Simulation summary

Crystal	Space group	System	Functional	Remark	FWHM at 300 K of the luminescence from electron capture by a centre of charge 0 [eV]
β-Si3N4	P63/m	Cr on Si's site	HSE06	this method missed its lab check on levels	0.74